Pb2CGe (space group P3m1) by r²SCAN+SOC -> average volume per atom 25 Å³ per atom
ZnPt₄ (space group I4/m) by PBEsol -> incompressibility 250 GPa
HfTaSi (space group Ima2) by SOGGA -> average volume per atom 17 Å³ per atom
Si₂GeP₄ (space group Imma) by WC -> average volume per atom 18 Å³ per atom
Al₈NP₇ (space group P4̄m2) by optB88-vdW -> computed band gap 1.0 eV
BaPtZn3 (space group I4mm) by vdW-DF -> mean density of states in a window of roughly ±0.2 eV centred on E_F 0.472 states/eV per atom
hexagonal GeSb4Te7 (space group P-3m1), +1.5% uniaxial strain along [11-20] by r²SCAN+rVV10 -> mean strain normal to the load axis -0.484 %
HfPt3B (space group Pm-3m), on the lattice of HfRh3B by mBEEF -> mean density of states in a window of roughly ±0.2 eV centred on E_F 0.678 states/eV per atom
ZnAg₂SiS₄ (space group Pmn2₁), under biaxial strain of +2% in the (001) plane by r2SCAN -> lowest zone-centre optic mode frequency (negative when imaginary) 34.39 cm^-1, mean high-frequency relative permittivity 5.747, zero-frequency electronic refractive index (directional average) 2.397
HfNb2 (space group Cmcm), on the lattice of TiNb2 by PBEsol -> mean density of states in a window of roughly ±0.2 eV centred on E_F 1.205 states/eV per atom
Rb2LiIrBr6 (space group P-3m1) by HSE06 -> average volume per atom 32 Å³ per atom
FeAlO4 (space group P21/c), on the lattice of RuAlO4 by r2SCAN -> total magnetic moment per atom 0.5 Bohr magnetons per atom
Al₂GaScN₄ (space group Pmm2), under biaxial strain of +4.5% in the (001) plane by PBEsol -> energy difference ΔE with respect to the unstrained lattice 24.10 meV atom⁻¹, mean in-plane stress (negative in compression) 6.896 GPa
Pt3Ag2Cu (space group P-3m1) by WC -> average volume per atom 15 Å³ per atom
hcp Al, +1.6% [0001] uniaxial strain by SevenNet-0 (machine-learned potential) -> energy difference ΔE with respect to the unstrained lattice 0.629 meV atom⁻¹, uniaxial stress (+ tensile, − compressive) 0.758 GPa
ZrSiC2 (space group P3m1), at 7.5 GPa by PBEsol -> lowest zone-centre optic mode frequency (negative when imaginary) 162.7 cm^-1, mean phonon thermal conductivity κ_ph at a temperature of 300 K 35.16 W/(m K), κ_ph(300 K) perpendicular to the c axis 44.21 W/(m K), direction-averaged lattice contribution to the thermal conductivity at room temperature with every element isotopically pure 36.85 W/(m K)
Zr₃C₂ (space group P3̄m1) by PBEsol -> resistivity–mean free path product in the basal plane 13.91 10⁻¹⁶ Ω m², c-axis resistivity–mean free path product 35.31 10⁻¹⁶ Ω m², Poisson's ratio (Voigt–Reuss–Hill average) 0.312, longitudinal sound speed in the polycrystalline material 6.034 km s⁻¹, isotropic aggregate V_S 3.154 km s⁻¹, Θ_D (elastic) 423.3 K
zinc-blende CdTe (space group F-43m), +1% uniaxial strain along [111], other dimensions held by HSE06 -> computed min. direct gap 1.476 eV [measured: unstrained CdTe (F-43m): band gap = 1.5 eV (bulk)]
La2AgZn3 (space group Cm) by SevenNet-l3i5 (machine-learned potential) -> average volume per atom 23 Å³ per atom
Al₂Zn₂MgLa (space group P3̄m1) by MS2 (remark: doubtful: it includes the strain energy of another functional's geometry) -> heat of formation -0.3 eV/atom
CdMnSe2 (space group Pmm2) by PBE0 (remark: not the ground state) -> total magnetic moment per atom 1.2 Bohr magnetons per atom
ZnSeF (space group C2), under biaxial strain of +0.8% in the (001) plane by DD-RSH-CAM -> computed min. direct gap 4.025 eV
W₂Ti (space group I4/mmm) by AM05 -> heat of formation 0.0 eV/atom
Zn₂LaBaSb₂ (space group P3̄m1) by PBEsol (remark: without LO-TO splitting) -> maximum zone-center phonon frequency (no LO-TO splitting) 198 cm^-1